DFT results

amorphous SiO2 with 4.1 OH per nm², reaction O-[C3H9Si]* + RuCpEt(CO)2 → O-Ru(C5H5)(CO)2* + [C3H9Si]Et (RuCpEt(CO)2 = dicarbonyl(cyclopentadienyl)(ethyl)ruthenium) at a full inhibitor layer of (dimethylamino)trimethylsilane (bound by SiMe3(NMe2) + H* → SiC3H9* + C2H7N; 2.8 per nm²), less one molecule per cell,, 1.45 nm² cell, gas at 10 Pa by transition-state theory on HSE06-D3(BJ)//r2SCAN+rVV10 (remark: not checked against measurements; from a constrained structure, not a true saddle; one patch of a glass that a learned potential made; the final products' energy is unknown; the slab has a lower form; with estimated vibrations) -> log10 of the net rate per site in s⁻¹, ignoring competing reactions (150 °C) -54.7, log10 of the net rate per site in s⁻¹, ignoring competing reactions (250 °C) -44.5, log10 of the net rate per site in s⁻¹, ignoring competing reactions (350 °C) -37.6
non-crystalline Si₃N₄ with 4.3 surface NH₂ and 4.3 surface NH per square nanometer, reaction N-H* + Hf(MeCp)2Me(OMe) → N-Hf(MeCp)2Me* + MeOH (Hf(MeCp)2Me(OMe) = methoxo(methyl)bis(methylcyclopentadienyl)hafnium) at a full inhibitor layer of acetylacetone (enol) (bound by Hacac + NH2* → C5H7O2* + NH3; 3.4 per nm²), 1.16 nm² supercell, gas pressure 10 Pa by transition-state theory on HSE06-D3(BJ)//r2SCAN+rVV10 (remark: not checked against measurements; from a constrained structure, not a true saddle; its edge-sharing tetrahedra may be unusually reactive; one patch of a glass that a learned potential made; the final products' energy is unknown; the slab has a lower form; with estimated vibrations) -> log10 of the net rate per site in s⁻¹, ignoring competing reactions (150 °C) -99.6, log10 of the net rate per site in s⁻¹, ignoring competing reactions (250 °C) -81.5, log10 of the net rate per site in s⁻¹, ignoring competing reactions (350 °C) -69.2